Simulation summary

Formula & Space group & System & Theory & Remark & Result \\
\hline
Cu2NiTiO4 & Pbcm & - & r2SCAN+U & - & formation energy per atom -1.76 eV atom⁻¹ \\
Si3O2F6 & C2/c & - & DFT-HSE06 & - & calculated E_g 2.59 eV \\
zirconium vanadium oxide Zr11VO24 & #1 & - & r2SCAN+U, with HSE06's ε∞ & - & static dielectric constant 19.7 \\
barium rhenium oxide BaRe2O8 & #147 & - & DFT-HSE06 & - & calculated E_g 5.94 eV \\
barium titanium oxide Ba3TiO5 & #130 & - & r2SCAN+U & - & magnetic moment 0.00 μB/atom \\
intermetallic NdZn3Pb & #107 & - & DFT-PBEsol & 4f levels left out & calculated E_g 0.00 eV \\
La2Se3O10 & #15 & temperature: 300 & Boltzmann equation in PET-MAD, on a structure that the potential relaxed and DFT didn't & - & coherence fraction κ_C/κ_L at 300 K (MLIP, BTE) 23.34 %; fraction of the scattering of heat-carrying phonons arising from four-phonon (4ph) processes at 300 K in a Boltzmann transport calculation with a machine learning interatomic potential (MLIP) 4.5 %; MLIP-BTE mean free path Λ_50 at 50% thermal conductivity accumulation at 300 K 11.1 nm; lattice thermal conductivity along the a axis at 300 K from the Boltzmann transport equation with a machine learning interatomic potential 1.44 W m⁻¹ K⁻¹; MLIP-based phonon thermal conductivity in the b direction at 300 K from Boltzmann transport theory 1.58 W m⁻¹ K⁻¹; c-axis phonon thermal conductivity κ_ph at T = 300 K (Boltzmann transport equation, MLFF) 1.37 W m⁻¹ K⁻¹ \\
Y2Zr2O7 & Fd-3m & - & r2SCAN0 & - & magnetic moment 0.00 μB/atom \\
Cs2(NO3)Cl & #62 & - & r2SCAN+rVV10 & - & magnetic moment 0.00 μB/atom \\
intermetallic SrRhGa2Al4 & #123 & - & DFT-r2SCAN & - & phonon-limited resistivity at 300 K along the most conductive direction (r2SCAN) 10.56 micro-ohm cm; resistivity anisotropy ρ_max/ρ_min (r2SCAN) 2.09; electrical resistivity due to phonon scattering at 77 K, calculated with Ziman's formula and the r2SCAN functional 1.63 micro-ohm cm; temperature coefficient of the phonon-limited resistivity at 300 K in r2SCAN 0.380 % per K; r2SCAN Drude scattering time τ at 300 K 14.4 fs; r2SCAN plasma frequency 5.15 eV \\
Cd2HfO4 & Pnma & - & TASK & - & calculated E_g 2.98 eV \\
BaLu2O4 & Pnma & - & Boltzmann equation in r2SCAN & - & proportion of κ_L due to wave-like phonon tunnelling at 300 K (Boltzmann equation, r2SCAN) 6.00 %; κ_ph anisotropy ratio (max/min, 300 K, r2SCAN-BTE) 2.34; κ_lat along the lowest-conductivity axis (T = 300 K, BTE, r²SCAN) 4.68 W m⁻¹ K⁻¹; r2SCAN Boltzmann-equation mean phonon linewidth relative to frequency at 300 K 2.10 %; r2SCAN direction-averaged lattice thermal conductivity κ_L at 300 K 6.97 W m⁻¹ K⁻¹ \\